With ωB97X-D3(BJ), we obtain for gaseous CoF(CO)3⁻ (doublet, anion of: tricarbonylfluorocobalt) a widest C–Co–F angle of 121 deg.